Simulation summary

* tetragonal NaHg (I4/mmm, no. 139), wavelength: 800, thickness: 10: DFT (PBEsol) reflectance difference between polarizations at 800 nm 5 points